Computed values

harmonic transition-state theory on optB88-vdW//rev-vdW-DF2 predicts that *Mo(NH)(OH)Cl → *Mo(OH)Cl + *NH on β-Mo₂N(001) (Mo/N-terminated) (remark: the same calculation in rev-vdW-DF2 missed its lab check on barriers; a much lower path may exist) has a log10(kf/s⁻¹) at 200 °C of 0.0, a log10(kf/s⁻¹) at 300 °C of 2.2, a log10(kf/s⁻¹) at 400 °C of 3.7 and a log10(k_rev/s⁻¹) at 300 °C, per site at unit coverages of 2.3.
harmonic transition-state theory on RPBE//rev-vdW-DF2 predicts that the reaction Al(CH3)* + H* → Al* + CH4* on Al-terminated Al3Ti(110) (remark: a lower path, on which other bonds change too, may exist) has a 200 °C forward rate constant per site at unit coverages, log10(k/s⁻¹) of -6.0, a 300 °C forward rate constant per site at unit coverages, log10(k/s⁻¹) of -2.7, a 400 °C forward rate constant per site at unit coverages, log10(k/s⁻¹) of -0.4 and a log10(k_rev/s⁻¹) at 300 °C, per site at unit coverages of -5.3.